According to HSE06, MgCd2MnTe4 (Pmm2) has a calculated band gap of 2.36 eV.
According to HSE06, Cd2Sn2AsP3 (C2) has a calculated band gap of 0.97 eV.